According to HSE06 hybrid DFT, a substitutional mercury impurity at the cadmium site (Hg_{Cd}) in Cd₂GeAs₄ (Pnma, orthorhombic) (substitution level 1/8) has a substitution energy E_sub of 0.5 eV.

At the r2SCAN meta-GGA level, a substitutional germanium impurity at the indium site (Ge_{In}) (next to 4 Sb) in AlInPSb (R3m, rhombohedral) (substitution level 1/8) shows a substitution energy E_sub of 0.9 eV.

At the r2SCAN meta-GGA level, a substitutional arsenic impurity at the germanium site (As_{Ge}) in Co₃SrGe₂ (P6/mmm, hexagonal) (substitution level 1/12) shows a substitution energy E_sub of -0.5 eV.

At the r²SCAN+rVV10 level, a substitutional indium impurity at the gallium site (In_{Ga}) in GaCsS₃ (P2₁/c, monoclinic) (substitution level 1/8) shows a substitution energy E_sub of 0.6 eV.

At the GGA-PBEsol level, O substituting for N (site 2 of 2) in Hf4InN3 (P63/mmc) (1 in 18) shows a substitution energy E_sub of -0.6 eV.

According to r2SCAN meta-GGA, a substitutional phosphorus impurity at the oxygen site (P_{O}) (site 2 of 2) in palladium sulfate (PdSO₄) (C2/c, monoclinic) (substitution level 1/32) (remark: doubtful: it includes the strain energy of another functional's geometry) has a substitution energy E_sub of 3.0 eV.

According to GGA-PBEsol, Ca substituting for Mg in NaMgSb (P4/nmm) (1 in 16) has a substitution energy E_sub of -0.4 eV.

According to GGA-PBEsol, a substitutional ruthenium impurity at the germanium site (Ru_{Ge}) in Hf₃Ge₂ (P4/mbm, tetragonal) (substitution level 1/12) has a substitution energy E_sub of 1.6 eV.

At the GGA-PBEsol level, a substitutional ruthenium impurity at the rhodium site (Ru_{Rh}) in Cu₅Pd₂Rh (Fmmm, orthorhombic) (substitution level 1/4) shows a substitution energy E_sub of 1.0 eV.

According to MACE-MPA-0 (machine-learned potential), a substitutional lutetium impurity at the indium site (Lu_{In}) in rocksalt indium monotelluride (substitution level 1/16) has a substitution energy E_sub of -2.1 eV.

At the BEEF-vdW level, a substitutional tin impurity at the antimony site (Sn_{Sb}) (site 5 of 7) in Ga₅In₂Sb₇ (P1, triclinic) (substitution level 1/14) shows a substitution energy E_sub of 0.6 eV.

According to MACE-MPA-0 (machine-learned potential), a substitutional silver impurity at the copper site (Ag_{Cu}) in CuRh₃Y₂ (R-3m, rhombohedral) (substitution level 1/4) has a substitution energy E_sub of 0.4 eV.

At the DFT-LDA level, a substitutional platinum impurity at the silver site (Pt_{Ag}) (next to 5 Ag, 4 Sc and 1 Ti) in Ag₄TiSc (P4/mmm, tetragonal) (substitution level 1/16) (remark: doubtful: it includes the strain energy of another functional's geometry) shows a substitution energy E_sub of -1.5 eV.

According to r2SCAN meta-GGA, Pb substituting for Si (site 3 of 5) in Ti4Nb4Si5Ge3 (Pm) (1 in 10) has a substitution energy E_sub of 2.2 eV.

At the HSE06 hybrid DFT level, Al substituting for Mg in MgYCu (Pbcm) (1 in 8) shows a substitution energy E_sub of -0.7 eV.

At the r2SCAN meta-GGA level, a substitutional carbon impurity at the nitrogen site (C_{N}) (site 6 of 6) in Al₂GaSc₃N₆ (P3m1, trigonal) (substitution level 1/18) shows a substitution energy E_sub of 3.8 eV.

At the MACE-MPA-0 (machine-learned potential) level, a substitutional phosphorus impurity at the oxygen site (P_{O}) (site 2 of 3) in Hf₂Sr₃O₇ (Ccce, orthorhombic) (substitution level 1/14) shows a substitution energy E_sub of 5.7 eV.

At the HSE06 hybrid DFT level, a substitutional carbon impurity at the nitrogen site (C_{N}) in PdVZr₂N (P4/mmm, tetragonal) (substitution level 1/6) (remark: doubtful: the cells may be in different spin or electronic states, so their differences needn't come from the stated change) shows a substitution energy E_sub of -0.3 eV.

According to r2SCAN meta-GGA, a substitutional selenium impurity at the phosphorus site (Se_{P}) in CdPd₅P (P4/mmm, tetragonal) (substitution level 1/4) has a substitution energy E_sub of 1.2 eV.

According to r2SCAN meta-GGA, In substituting for Tl in TlSbP2S6 (P21) (1 in 4) has a substitution energy E_sub of 0.5 eV.

According to r2SCAN meta-GGA, P substituting for C in TaMo4CN4 (P3m1) (1 in 4) has a substitution energy E_sub of 1.1 eV.

According to r2SCAN meta-GGA, a substitutional indium impurity at the aluminum site (In_{Al}) (next to 7 Al and 5 W) in Al₈MoW₂ (C2/m, monoclinic) (substitution level 1/24) has a substitution energy E_sub of 1.3 eV.

At the GGA-PBEsol level, a substitutional bismuth impurity at the tantalum site (Bi_{Ta}) (site 1 of 2) in Ta₄SrO₁₁ (P6₃22, hexagonal) (substitution level 1/8) shows a substitution energy E_sub of 7.7 eV.

According to r²SCAN+SOC, a substitutional lutetium impurity at the lanthanum site (Lu_{La}) (site 4 of 4) in La₄Ba₃O₉ (R3, rhombohedral) (substitution level 1/8) (remark: doubtful: it includes the strain energy of another functional's geometry) has a substitution energy E_sub of -0.9 eV.

At the BLYP level, a substitutional tin impurity at the aluminum site (Sn_{Al}) (site 4 of 6) in Al₃GaAs₄ (R3m, rhombohedral) (substitution level 1/18) (remark: doubtful: it includes the strain energy of another functional's geometry) shows a substitution energy E_sub of 2.3 eV.

According to GGA-PBEsol, a substitutional cadmium impurity at the indium site (Cd_{In}) in InSrB₂O₆ (R-3, rhombohedral) (substitution level 1/4) has a substitution energy E_sub of 2.9 eV.

At the r²SCAN+SOC level, a substitutional cadmium impurity at the indium site (Cd_{In}) (site 1 of 2) in Al₃Ga₃In₂P₈ (Pm, monoclinic) (substitution level 1/4) (remark: doubtful: it includes the strain energy of another functional's geometry) shows a substitution energy E_sub of 1.2 eV.

According to GGA-PBEsol, Ca substituting for Ti (site 2 of 2) in γ-Ti3O5 (C2/c) (1 in 12) has a substitution energy E_sub of -0.4 eV.

At the HSE06 hybrid DFT level, a substitutional aluminum impurity at the indium site (Al_{In}) (site 1 of 2) in GaInAs₂ (Pmm2, orthorhombic) (substitution level 1/6) shows a substitution energy E_sub of -0.6 eV.

According to PET-OMat-S (machine-learned potential), Pb substituting for Mg (4-fold site) in Mg9Si5 (P63/m) (1 in 18) has a substitution energy E_sub of 1.2 eV.

According to r2SCAN meta-GGA, a substitutional sodium impurity at the tantalum site (Na_{Ta}) in B-tantalum pentoxide (substitution level 1/8) has a substitution energy E_sub of 13.4 eV.

At the HSE06+D3(BJ) level, As substituting for Se in TaMo3S7Se (P3m1) (1 in 4) shows a substitution energy E_sub of 1.8 eV.